optB88-vdW gives NiPdGe2 (Pmn21, orthorhombic) an electronic DOS in a window of about ±0.2 eV centered on the Fermi energy of 0.324 states/eV per atom.
r2SCAN meta-GGA gives NiPd2Si6 (I4/mmm, tetragonal) an electronic DOS in a window of about ±0.2 eV centered on the Fermi energy of 0.293 states/eV per atom.
DFT (PBE) gives WV2TiN4 (Pmm2, orthorhombic) (+1.6% biaxial strain in the (001) plane, other dimensions held) an electronic DOS in a window of about ±0.2 eV centered on the Fermi energy of 0.138 states/eV per atom, a strain energy E_s of 11.84 meV atom⁻¹ and a mean in-plane stress (negative in compression) of 12.51 GPa.
WC gives Al2Cu (P4/mmm) an electronic DOS in a window of about ±0.2 eV centered on the Fermi energy of 0.288 states/eV per atom and an average band velocity magnitude at E_F of 10.85 10⁵ m/s.
SCAN predicts that Sn2Pd4Au3 (P-3m1, trigonal) (on the lattice of Au3In4Sn2) has an electronic DOS in a window of about ±0.2 eV centered on the Fermi energy of 0.397 states/eV per atom.
PBE+D3(BJ) gives In2NP (P-6m2, hexagonal) (remark: doubtful) an electronic DOS in a window of about ±0.2 eV centered on the Fermi energy of 0.185 states/eV per atom.
DFT (PBE) predicts that IrZrSi2 (Pmn21, orthorhombic) has an electronic DOS in a window of about ±0.2 eV centered on the Fermi energy of 0.419 states/eV per atom.
LDA+SOC gives B2 CdAu (Pm-3m, cubic) (+0.8% biaxial strain in the (001) plane) an electronic DOS in a window of about ±0.2 eV centered on the Fermi energy of 0.241 states/eV per atom and an average band velocity magnitude at E_F of 14.82 10⁵ m/s.
DFT (PBE) gives CsCl-type AlRh an electronic DOS in a window of about ±0.2 eV centered on the Fermi energy of 0.293 states/eV per atom and an average band velocity magnitude at E_F of 5.459 10⁵ m/s.
DFT (PBEsol) predicts that Ni3IrGeSi3 (Pm, monoclinic) (+0.75% biaxial strain in the (001) plane) has an electronic DOS in a window of about ±0.2 eV centered on the Fermi energy of 0.282 states/eV per atom, a strain energy E_s of 1.268 meV atom⁻¹ and a mean in-plane stress (negative in compression) of 2.208 GPa.
DFT (PBE) gives La2Ag4MgIn (P4/mmm) an electronic DOS in a window of about ±0.2 eV centered on the Fermi energy of 0.736 states/eV per atom.
PBE+D3(BJ) predicts that VWS4 (P-6m2, hexagonal) (-1% uniaxial strain along [1-100]) has an electronic DOS in a window of about ±0.2 eV centered on the Fermi energy of 0.312 states/eV per atom, a near-E_F spin polarization of -33.98 %, a largest single-site spin moment (m_max) of 0.676 μB, a strain energy E_s of 1.187 meV atom⁻¹ and an applied uniaxial stress (σ > 0 for tension) of -2.118 GPa.